DFT results

Task: estimate the r2SCAN result for the (110) surface of AgInSnS4 (space group Imma).
Answer: γ_surf 0.42 J/m^2

Q: What does r2SCAN+DMFT at 600 K with a fixed double counting give for orthorhombic LuFeC₂ (space group No. 38)?
A: The relative change in ρ at one-tenth of the assumed scattering rate is 63 %.